{"compound": "(111)-oriented bixbyite Sc2O3 with a clean surface", "system": "top Sc atom (originally bonded to 5 O) carrying 2 CH3COO (the surface has 2 H on its O atoms), surface area of 1.67 nm² per cell", "method": "r2SCAN+rVV10", "remark": "a state may be metastable", "Bader charge of the Sc atom [e]": 2.10, "total Bader charge of the ligands [e]": -1.61, "outward displacement of the Sc atom [Å]": 0.10, "length of the Sc atom's shortest bond to the surface [Å]": 2.04, "number of the Sc atom's remaining bonds to the surface": 4}